DFT results

Task: estimate the r2SCAN+rVV10 result for a single Ir adatom at a close-packed step on Ir(100).
Answer: nearest-neighbour distance to Ir at the foot of the step 2.53 Å, Bader charge at the step's foot -0.05 e and absolute value of the Hirshfeld magnetic moment at the step's foot 0.00 μB